Calculated properties

Within HSE06, substitutional Sn on the Bi site in Bi1 Ca2 O6 V1 (No. 36) is found to have a (+1/0) level relative to the valence band maximum of 2.20 eV, a (+1/0) level's depth below the conduction band minimum of 2.01 eV, a (0/−1) level relative to the valence band maximum of 2.28 eV and a (0/−1) level's depth below the conduction band minimum of 1.93 eV.
Within PBE0, substitutional Zr on the Si site next to a vacant Si site in low quartz (SiO$_{2}$) (remark: Zr_Si–v_Si(-2) can rearrange into a lower defect; Zr_Si–v_Si(-2) may not be converged; Zr_Si–v_Si can rearrange into a lower defect) is found to have a (−1/−2) level relative to the valence band maximum of 6.32 eV.
P2 Sc1 Se6 (No. 146) was studied in r2SCAN+rVV10, where its calculated band gap E$_{g}$ equals 0.00 eV.
Within r2SCAN with HSE06 band edges, substitutional Ge on the P site in Ba1 P8 (No. 2) (Wyckoff site 2i, x = 0.1, y = 0.73, z = 0.96) is found to have a (+1/0) level relative to the valence band maximum of 0.21 eV, a (+1/0) level's depth below the conduction band minimum of 1.23 eV, a (0/−1) level relative to the valence band maximum of 0.43 eV and a (0/−1) level's depth below the conduction band minimum of 1.02 eV.
Within r2SCAN+rVV10 with HSE06 band edges, La on Ca's site in CaMg2Bi2 (P-3m1) (in the growth that favours it most) (remark: further charges may be stable) is found to have a formation energy E$_{f}$ of the defect with charge +1 for a Fermi level at the top of the valence band of -0.57 eV.
The (001) facet of HP-clinoenstatite MgSiO$_{3}$ (O-terminated, with 2 O beneath, from the bulk band edges) was studied in r²SCAN, where its VBM depth below vacuum equals 7.45 eV.
A vacant Ag site in Ag1 Ba1 F1 Te1 (No. 129) was studied in r2SCAN+rVV10 with HSE06 band edges, where its (0/−1) level relative to the valence band maximum equals 0.07 eV and its (0/−1) level's depth below the conduction band minimum equals 2.45 eV.
A Ge self-interstitial in olivine-type Mg$_{2}$GeSe$_{4}$ (at the allowed chemical potentials that minimize its formation energy) was studied in r2SCAN with HSE06 band edges (remark: further charges may be stable), where its formation energy E$_{f}$ of the defect with charge +4 for a Fermi level at the top of the valence band equals -0.85 eV, its formation energy E$_{f}$ of the defect with charge +3 for a Fermi level at the top of the valence band equals -0.40 eV, its formation energy E$_{f}$ of the defect with charge +2 for a Fermi level at the top of the valence band equals -0.40 eV, its formation energy E$_{f}$ of the defect with charge +1 for a Fermi level at the top of the valence band equals 1.14 eV, its formation energy E$_{f}$ of the defect with charge 0 for a Fermi level at the top of the valence band equals 2.69 eV and its formation energy E$_{f}$ of the defect with charge -1 for a Fermi level at the top of the valence band equals 4.55 eV.
The (21-34) surface of La6TaO12 (R-3) (ending in 2 O over La6TaO8) was studied in r²SCAN, where its isotropic surface stress f (tensile positive) equals 0.6 N/m.
Within r²SCAN, the (0001) facet of Fe2 Si1 (No. 164) (Si-terminated, with Fe beneath and, on the other side, Fe-terminated, with Si beneath) is found to have a γ$_{avg}$ of 1.96 J/m² and an average tensile surface stress (τ$_{11}$ + τ$_{22}$)/2 of -1.3 N/m.
Substitutional Er on the Li site in hexagonal Li$_{3}$P (2b site (0, 0, 0.25), under growth conditions most favorable to the defect) was studied in r2SCAN with HSE06 band edges (remark: further charges may be stable), where its formation energy ΔE$_{f}$ with the Fermi level at the center of the bandgap equals 0.29 eV.
Within r²SCAN, a substitutionally disordered alloy of Co$_{2}$Mn$_{0.75}$V$_{0.25}$Al (No. 225) is found to have a formation energy of -0.40 eV per atom.
The (110) facet of Fe1 Ga1 Hf1 Rh1 (No. 216) (Fe1 Ga1 Hf1 Rh1-terminated, with Fe1 Ga1 Hf1 Rh1 beneath) was studied in r²SCAN, where its isotropic surface stress f (tensile positive) equals 1.8 N/m.
Within r2SCAN+rVV10, C19H20O (Cmc21) is found to have a calculated direct band gap of 3.70 eV.
Within r2SCAN with HSE06 band edges, interstitial Fe in alpha-Al2O3 (R-3c) (in the growth that favours it most) (remark: further charges may be stable) is found to have a formation energy ΔE$_{f}$ with the Fermi level at the center of the bandgap of 5.58 eV.
A vacant O site in natrotantite (Na$_{2}$Ta$_{4}$O$_{11}$) (at (0.03, 0.28, 0.53), Wyckoff 36f) was studied in HSE06 (remark: further charges may be stable), where its (+2/+1) level relative to the valence band maximum equals 4.22 eV, its (+2/+1) level's depth below the conduction band minimum equals 0.79 eV, its (+1/0) level relative to the valence band maximum equals 4.47 eV and its (+1/0) level's depth below the conduction band minimum equals 0.54 eV.